Calculated properties

At the DFT (r2SCAN) level, HfN3Ti2 (space group C2/m) shows a meta-GGA (r2SCAN) adsorption energy for *H of -0.43 eV.
At the DFT (r2SCAN) level, AsHfSi(001) (space group P4/nmm) (slab: large) shows a meta-GGA (r2SCAN) adsorption energy for *H of -0.42 eV.
At the DFT (r2SCAN) level, AsSi3Ta2(001) (space group P4/nmm) shows a meta-GGA (r2SCAN) adsorption energy for *H of -0.03 eV, a meta-GGA (r2SCAN) adsorption energy for *S of 0.33 eV and a hydrogen adsorption energy minus sulfur adsorption energy with the r2SCAN meta-GGA functional of -0.36 eV.
According to DFT (r2SCAN), the (100) surface of UBC (space group P212121) has a meta-GGA (r2SCAN) adsorption energy for *H of -0.92 eV.
According to DFT (r2SCAN), Al12Au8Pd16Zn11Zr (space group P-3m1) (slab: large) has a meta-GGA (r2SCAN) adsorption energy for *H of -0.21 eV, a meta-GGA (r2SCAN) adsorption energy for *N of -0.90 eV and a hydrogen adsorption energy minus nitrogen adsorption energy with the r2SCAN meta-GGA functional of 0.70 eV.
According to DFT (r2SCAN), CoGaMnNi(110) (space group F-43m) (slab: large) has a meta-GGA (r2SCAN) adsorption energy for *H of -0.89 eV, a meta-GGA (r2SCAN) adsorption energy for *N of -0.85 eV and a hydrogen adsorption energy minus nitrogen adsorption energy with the r2SCAN meta-GGA functional of -0.04 eV.
According to DFT (r2SCAN), m-S3Ta(10-1) has a meta-GGA (r2SCAN) adsorption energy for *H of 0.38 eV.
According to DFT (r2SCAN), the (0001) surface of WRu3 (space group P-6m2) has a meta-GGA (r2SCAN) adsorption energy for *H of -0.63 eV, a r2SCAN Ead(OH) of -0.46 eV and a r2SCAN adsorption energy of H relative to that of OH of -0.17 eV.
According to DFT (r2SCAN), the (112) surface of Cu4Te2SI (space group I-42m) (slab: large) has a meta-GGA (r2SCAN) adsorption energy for *H of -0.59 eV, a r2SCAN Ead(OOH) of 4.13 eV and a r2SCAN adsorption energy of H relative to that of OOH of -4.73 eV.
At the DFT (r2SCAN) level, the (001) surface of Zr2Co2Ga3Al7 (space group Pma2) (slab: large) shows a meta-GGA (r2SCAN) adsorption energy for *H of -0.15 eV, a meta-GGA (r2SCAN) adsorption energy for *N of -1.15 eV and a hydrogen adsorption energy minus nitrogen adsorption energy with the r2SCAN meta-GGA functional of 0.99 eV.
At the DFT (r2SCAN) level, Cu5Mg9Ni4Sb9(100) (space group I-4m2) shows a meta-GGA (r2SCAN) adsorption energy for *H of -0.58 eV.
At the DFT (r2SCAN) level, the (100) surface of FeCo4ZnSi2 (space group P4/mmm) (slab: large) shows a meta-GGA (r2SCAN) adsorption energy for *H of -0.80 eV.